Calculated properties

Q: What does DFT (LDA) give for rhombohedral SnPbSi6 (R3m, no. 160)?
A: The formation energy from the elements is 0.20 eV atom⁻¹.

Task: estimate the optB88-vdW result for L12 Au3Ag (Pm-3m).
Answer: formation energy from the elements -0.05 eV atom⁻¹

Task: estimate the PET-OMat-S (machine-learned potential) result for Sn4SSeTe2 (Pmm2).
Answer: formation energy from the elements -0.34 eV atom⁻¹

Q: What does r2SCAN+rVV10 give for rhombohedral LiNbS3 (R3c, no. 161) (remark: doubtful: it includes the strain energy of another functional's geometry)?
A: The formation energy from the elements is -1.17 eV atom⁻¹.

Task: estimate the PET-OMAD-S (machine-learned potential) result for hexagonal InB2As3 (P-6m2, no. 187) (remark: doubtful: it includes the strain energy of another functional's geometry).
Answer: formation energy from the elements 0.40 eV atom⁻¹

Task: estimate the DFT-PBE result for ferroelectric lithium niobate (R3c, no. 161) (remark: doubtful: it includes the strain energy of another functional's geometry).
Answer: formation energy from the elements -2.59 eV atom⁻¹
Measurements on it find a formation enthalpy of -1338 kJ/mol.

Task: estimate the MACE-MPA-0+D3(BJ) (machine-learned potential) result for orthorhombic CaSc2TiO6 (Imm2, no. 44).
Answer: formation energy from the elements -3.44 eV atom⁻¹

Task: estimate the DFT-PBEsol result for monoclinic Cr3Se4 (C2/m, no. 12) (in the ferromagnetic phase).
Answer: formation energy from the elements -0.45 eV atom⁻¹